Simulation summary

crystal; space group; case; theory; remark; result
Zr(NO3)4 as a crystalline solid; -; molecular crystal, sp. gr. P21/c, Z(primitive) = 4, assumed isotypic with the Ti analogue; rev-vdW-DF2; -; "volumetric mass density 2.463 g cm⁻³; lattice parameter along the unique axis 13.598 angstrom; frequency of the lowest optical mode at the Γ point 21 cm⁻¹"
tetragonal (P42/nmc) ZrO2 with Gd on 12.5% of the cation sites and compensating vacancies on 3.12% of the O sites; -; clamped to the polar phase's (111) plane at +2% biaxial strain, in its own lowest orientation, one quasi-random Zr28Gd4O62 cell; r²SCAN+rVV10; the tetragonal cell is distorted, and is tetragonal only on average; "mass per unit volume 6.186 g cm⁻³; effective polar phonon frequency 233 cm⁻¹"
monoclinic HfO2, space group P21/c, doped with manganese (3.12% of cation sites) and containing 1.56% compensating oxygen vacancies; -; fully relaxed Hf31MnO63 supercell, one special quasi-random structure; r²SCAN+rVV10; -; "mass per unit volume 9.988 g cm⁻³; effective polar phonon frequency 345 cm⁻¹"
cation-anion co-doped m-HfO2 (P21/c), Gd on 3.12% of cation sites, F on 1.56% of anion sites; -; fully relaxed Hf31GdO63F supercell, one special quasi-random structure; r²SCAN+rVV10; -; "mass per unit volume 10.105 g cm⁻³; effective polar phonon frequency 343 cm⁻¹"
wurtzite Al0.75Sc0.25N with Ga on 16.7% of the cation sites; -; (0001) film at -3% biaxial strain, one quasi-random Al28Sc12Ga8N48 cell; r²SCAN+rVV10; -; "mass per unit volume 3.965 g cm⁻³; ω_eff,⊥ of the polar phonons (⊥ c) 637 cm⁻¹; effective frequency of polar phonons polarized along c 569 cm⁻¹"
polar orthorhombic ZrO2 (space group 29) with cation-site Y at 6.25% and compensating O vacancies on 1.56% of the O sublattice; -; (001) film, biaxial strain ε = +1%, one quasi-random cation arrangement in a Zr30Y2O63 cell; r²SCAN+rVV10; -; "mass per unit volume 5.861 g cm⁻³; effective polar phonon frequency 289 cm⁻¹"
wurtzite AlN with Gd on 8.33% of the cation sites; -; (0001) film at 0% biaxial strain, one quasi-random Al44Gd4N48 cell; r²SCAN+rVV10; -; "mass per unit volume 3.933 g cm⁻³; ω_eff,⊥ of the polar phonons (⊥ c) 632 cm⁻¹; effective frequency of polar phonons polarized along c 567 cm⁻¹"
solid In2(dmae)2(Me)4; -; molecular crystal, space group Pccn, 4 formula units per primitive cell; rev-vdW-DF2; -; "volumetric mass density 1.697 g cm⁻³; shortest of the three unit-cell edge lengths 10.200 angstrom; intermediate lattice parameter 11.511 angstrom; longest lattice parameter 15.539 angstrom"
rhodium aluminide; Pm-3m; antisite disorder, S_LRO = 0.51, versus 1 for the ordered crystal and 0 for random site occupancy; GGA-PBEsol; "the lattice partly rebuilt itself on relaxing; a cell changed shape, which a film might not allow; not fully relaxed"; "mass per unit volume 7.78 g cm⁻³; relative volume difference from the pristine crystal with the same number of sites (uncertain by 0.5 percentage points or more) 5.7 %"
lanthanum and niobium co-doped tetragonal-phase ZrO2 (P42/nmc), at 3.12% and 3.12% of cation sites, respectively; -; fully relaxed Zr30LaNbO64 supercell, one special quasi-random structure; r²SCAN+rVV10; -; "mass per unit volume 6.103 g cm⁻³; effective polar phonon frequency 206 cm⁻¹"
ZrO2 in the polar orthorhombic Pca2_1 structure with Al replacing 6.25% and Ga replacing 6.25% of the cations, charge-balanced by vacancies on 3.12% of the O sites; -; fully relaxed Zr28Al2Ga2O62 supercell, one special quasi-random structure; r²SCAN+rVV10; the polar phase is strongly distorted; "mass per unit volume 5.783 g cm⁻³; effective polar phonon frequency 278 cm⁻¹"
wurtzite Al0.67Sc0.33N carrying Hf on the cation sublattice at 4.17% site occupancy and C on the anion sublattice at 4.17% site occupancy; -; fully relaxed Al30Sc16Hf2C2N46 supercell, one special quasi-random structure; r²SCAN+rVV10; -; "mass per unit volume 3.779 g cm⁻³; ω_eff,⊥ of the polar phonons (⊥ c) 607 cm⁻¹; effective frequency of polar phonons polarized along c 456 cm⁻¹"
polar orthorhombic (Pca21) HfO2 with Si on 6.25% of the cation sites; -; (001) film, biaxial strain ε = 0%, one quasi-random cation arrangement in a Hf30Si2O64 cell; r²SCAN+rVV10; -; "mass per unit volume 10.130 g cm⁻³; effective polar phonon frequency 292 cm⁻¹"
amorphous Ta50Si20N30; -; -; r²SCAN; "not checked against measurements; a learned potential made the glass"; "density 12.28 g/cm³; rough bulk modulus 220 GPa"
P42/nmc-phase Hf0.5Zr0.5O2 whose cation sites are 6.25% Dy and whose O sites are 1.56% vacant, the vacancies compensating the dopant; -; fully relaxed Hf15Zr15Dy2O63 supercell, one special quasi-random structure; r²SCAN+rVV10; -; "mass per unit volume 8.348 g cm⁻³; effective polar phonon frequency 200 cm⁻¹"
monoclinic P21/c ZrO2 with 6.25% Sn substitution on the cation sublattice and 1.56% uncompensated vacancies on the O sublattice; -; fully relaxed Zr30Sn2O63 supercell, one special quasi-random structure; r²SCAN+rVV10; -; "mass per unit volume 5.905 g cm⁻³; effective polar phonon frequency 341 cm⁻¹"